DFT results

crystal; symmetry; system; functional; result
trigonal Se; P3221; Sb substituting for Se, 1 in 27; PBE+D3(BJ); "unit cell dimension a 4.066 angstrom; c 5.158 angstrom; average distance from the dopant site to its 2 nearest neighbors 2.678 angstrom; volumetric strain based on volume per atom 0.764 %"
Zn₄CdS₃Se₂; Cm; substitutional Br impurity at the Se site (site 2 of 2), 1 out of 6; LDA; "unit cell dimension a 6.771 angstrom; b-axis length 3.909 angstrom; c 16.31 angstrom; average distance from the dopant site to its 4 nearest neighbors 2.607 angstrom; volumetric strain based on volume per atom 2.318 %"